Simulation summary

monoclinic La₄PtSeS₂ in #10, S-site N (N_S) (site 1 of 2), 1-in-8 replacement / DFT-r2SCAN (remark: doubtful) / ΔE_sub 2.4 eV
CsCl-type VRu, Ru-site Bi (Bi_Ru), 1-in-16 replacement / PET-OMat-S (machine-learned potential) / ΔE_sub 3.4 eV
orthorhombic Cu₃AsS₄, Cu-site Pb (Pb_Cu) (site 1 of 2), 1-in-12 replacement / r2SCAN+rVV10 / ΔE_sub 1.0 eV
tetragonal Mo₂RuCu in #99, Mo-site Pb (Pb_Mo) (next to 2 Cu, 8 Mo and 4 Ru), 1-in-16 replacement / DFT-HSE06 (remark: doubtful: it includes the strain energy of another functional's geometry) / ΔE_sub 1.5 eV
Cd5ZnSe5Te in P1, S substituting for Se (site 2 of 5), 1 in 10 / PET-MAD-S 1.6 (machine-learned potential) / ΔE_sub -0.1 eV
Ta2Co in I4/mcm, Ge substituting for Co, 1 in 8 / DFT-r2SCAN / ΔE_sub -0.6 eV
chalcopyrite AgAlSe₂, Ag-site Pb (Pb_Ag), 1-in-10 replacement / SOGGA / ΔE_sub 1.4 eV
rhombohedral Ta₄TiC₅ in #166, C-site Si (Si_C) (site 2 of 3), 1-in-20 replacement / DFT-PBEsol / ΔE_sub 3.8 eV
rhombohedral MgSc₂SnO₆ in #146, Mg-site Cu (Cu_Mg), 1-in-4 replacement / DFT-HSE06 (remark: doubtful: it includes the strain energy of another functional's geometry) / ΔE_sub 4.9 eV
orthorhombic K₂BC₃N₃ in #43, N-site Ge (Ge_N) (5-fold site), 1-in-12 replacement / DFT-r2SCAN / ΔE_sub 3.8 eV
BeCN2 in I-4m2, B substituting for C, 1 in 9 / PET-OMAD-S (machine-learned potential) / ΔE_sub 0.2 eV
PtSSe, Cl substituting for Se in a sheet, 1 in 12 / MACE-MPA-0 (machine-learned potential) / ΔE_sub 0.1 eV
Cu2CdSiS4 in Pmn21, Sb substituting for Cd, 1 in 4 / PBEsol+D3 (remark: doubtful: it includes the strain energy of another functional's geometry) / ΔE_sub 2.5 eV
orthorhombic Sc₂Pt₃IrGe₄ in #21, Ge-site Al (Al_Ge) (site 1 of 3), 1-in-12 replacement / TM (remark: doubtful: it includes the strain energy of another functional's geometry) / ΔE_sub -0.7 eV
1T-TaS₂, Ta-site Ga (Ga_Ta), 1-in-9 replacement / optB88-vdW (remark: doubtful: it includes the strain energy of another functional's geometry) / ΔE_sub 2.0 eV
triclinic Ta₃WS₆Te₂ in #1, S-site Se (Se_S) (next to 2 Ta and 1 W), 1-in-24 replacement / DFT (LDA) (remark: doubtful: it includes the strain energy of another functional's geometry) / ΔE_sub 0.8 eV
trigonal BaGaP₂O₈ in #147, P-site C (C_P), 1-in-6 replacement / DFT-PBEsol / ΔE_sub 6.0 eV
tetragonal SrCu₄As₂ in #136, Cu-site Mg (Mg_Cu), 1-in-16 replacement / DFT (LDA) (remark: doubtful: it includes the strain energy of another functional's geometry) / ΔE_sub -0.6 eV
Pt3Se4 in R-3m, Cl substituting for Se (site 2 of 2), 1 in 16 / vdW-DF3-opt1 / ΔE_sub 0.0 eV
rhombohedral AsP in #166, P-site S (S_P), 1-in-26 replacement / DFT (LDA) (remark: doubtful: it includes the strain energy of another functional's geometry) / ΔE_sub 0.7 eV
YCuAl in P31m, In substituting for Al, 1 in 9 / r2SCAN+SOC / ΔE_sub 0.0 eV
wurtzite ZnO in P63mc, Mo substituting for Zn, 1 in 18 / DFT-PBEsol / ΔE_sub 3.0 eV
BaSrMg2Bi4 in I4mm, Pb substituting for Bi (site 2 of 3), 1 in 20 / r2SCAN+rVV10 (remark: doubtful) / ΔE_sub 1.1 eV
triclinic Hg₂Zn₄S₃Se₃ in #1, Zn-site Mg (Mg_Zn) (site 2 of 4), 1-in-8 replacement / DFT-HSE06 (remark: doubtful: it includes the strain energy of another functional's geometry) / ΔE_sub -1.2 eV